monoclinic niobium(IV) telluride(20-1) slab (space group C2/m) | DFT-r2SCAN | work function Φ: 4.99 eV
Ga<sub>7</sub>BiAg<sub>16</sub>B<sub>8</sub>S<sub>32</sub> (space group I-4) | DFT-HSE06 | formation energy from the elements: -0.44 eV/atom
CdLi<sub>2</sub>Si (space group P6<sub>3</sub>/mmc) | DFT-r2SCAN | computed energy gap: 0.00 eV
V<sub>2</sub>SnO<sub>7</sub> (space group Pa-3) | r2SCAN+rVV10 | elongation of the equilibrium morphology: 1 | Wulff shape flatness: 1 | proportion of the equilibrium particle surface occupied by the dominant facet type: 100 % | average surface energy γ<sub>avg</sub> of the Wulff particle: 0.66 J m⁻² | 5 nm particle formation energy: -2.204 eV/atom | sphericity Ψ of the equilibrium particle shape: 0.806
lanthanum(III) tungstate (La<sub>2</sub>W<sub>3</sub>O<sub>12</sub>) (space group C2/c) | DFT-HSE06 | computed energy gap: 5.38 eV
Pt<sub>3</sub>P<sub>2</sub>S<sub>8</sub> (space group P-3m1) | r2SCAN+rVV10 | volume: 23.6 Å³/atom
CdRbGeAs<sub>2</sub> (space group P-1) | r2SCAN+rVV10 | crystallographic density D<sub>x</sub>: 5.12 g/cm3 | energy relative to competing phases: -31 meV per atom | energy of cohesion: 2.87 eV/atom
AlRh<sub>5</sub>Ti<sub>2</sub> (space group Pbam), dilute Sb dopant | DFT-r2SCAN | solution energy of Sb: -1.35 eV | heat of solution of antimony at its solubility limit: -0.06 eV | Sb impurity relaxation volume Ω<sub>rel</sub>: 6.8 Å³
Ti4TaAl3 (space group P4/mmm) | DFT-r2SCAN (remark: the magnetic order is undecided) | total magnetic moment per atom: 0.00 μB/atom
α-KGdW | r2SCAN+U | shear modulus: 45 GPa | Young's modulus (Y): 117 GPa
La6As5Te (space group C2/m) | r2SCAN+rVV10 | crystallographic density D<sub>x</sub>: 6.14 g/cm3 | energy relative to competing phases: -1 meV per atom | energy of cohesion: 5.47 eV/atom | total DOS at the Fermi energy: 0.21 per eV per atom
CaTiTeO6 (space group P312), (2-1-12) surface | DFT-r2SCAN | γ<sub>surf</sub>: 0.99 J m⁻²
Cu2ZnGeTeSe3 (space group Cm), (20-1) surface | r2SCAN+rVV10 | γ<sub>surf</sub>: 0.57 J m⁻²
Fe<sub>4</sub>ZrSi<sub>2</sub> (space group P4<sub>2</sub>/mnm), ISPIN = 1 | DFT-r2SCAN | volume: 12.3 Å³/atom
AgMg2AlTe4 (space group I-42m) | HSE06+D3 | total magnetic moment per atom: 0.00 μB/atom
Ca3SbBO3 (space group P63/mmc) | r2SCAN+rVV10 | bulk modulus B<sub>0</sub>: 69 GPa